First-principles data

KNa2YBr3Cl3 (space group P1, no. 1)
functional: vdW-DF-C09
remark: doubtful: it includes the strain energy of another functional's geometry
energy of mixing from KNa2YCl6 and KNa2YBr6 in the R3 structure: 2.790 meV/atom